Calculated properties

formula	space group	method	result
Ir<sub>2</sub>NdB<sub>2</sub>	Fddd, no. 70	DFT (r2SCAN)	shear modulus of elasticity 56.9 GPa; Young's modulus of elasticity 156 GPa; Poisson coefficient 0.37; mass per unit volume 12.2 g/cm^3; incompressibility K 204 GPa; A^U 1.9
C<sub>32</sub>H<sub>28</sub>Cl<sub>2</sub>CuN<sub>4</sub>	P-1, no. 2	r2SCAN+rVV10	C 2p electron count per atom (filled states) 2.8; occupied C 2p band center relative to the valence band maximum -5.14 eV; Cl 3p electron count per atom (filled states) 5.6; occupied Cl 3p band center relative to the valence band maximum -1.56 eV
Pd<sub>2</sub>YBa<sub>3</sub>O<sub>9</sub>	P6<sub>3</sub>/mmc, no. 194	DFT (r2SCAN)	Pd–O nearest-neighbor distance 1.95 Å; Y–O nearest-neighbor distance 2.18 Å; Ba–O nearest-neighbor distance 2.94 Å
NdRh3B2	P6/mmm	DFT (r2SCAN)	absorption cross section per particle volume (C<sub>abs</sub>/V) for a small sphere immersed in water, 400 to 700 nm 17 μm²/μm³; absorption cross section per particle volume (C<sub>abs</sub>/V) for a small sphere immersed in water, 700 to 1350 nm 3.9 μm²/μm³